{"compound": "HgMgSe2", "space_group": "No. 26", "system": "biaxial ε∥ = +2.4%, (001) plane", "method": "r2SCAN", "volume per atom [A^3/atom]": 28.6}
{"compound": "Zr2SiGe", "space_group": "Pmn21", "method": "r2SCAN+SOC", "volume per atom [A^3/atom]": 18.2}
{"compound": "BaIn2Te4", "space_group": "No. 66", "method": "HSE06", "volume per atom [A^3/atom]": 38.8}
{"compound": "SrRhGe3", "space_group": "I4mm", "method": "PBEsol", "volume per atom [A^3/atom]": 19.7}